Compound, System, Theory, Remark, ⁶⁷Zn quadrupole coupling C_Q (eQV_zz/h) [MHz]
non-crystalline InGaZnO₄, "Zn atom (bonded to 4 O; 3.01 Å from the defect) at an O vacancy holding two H (charge 0; as two H on metals; the missing O was bonded to 3 In and 1 Zn; nearest metals Zn at 1.9 Å, In at 2.2 Å, In at 2.2 Å, In at 2.3 Å and Zn at 3.0 Å)", HSE06 on r2SCAN geometries, such values missed their lab check; a learned potential made the glass, -14.5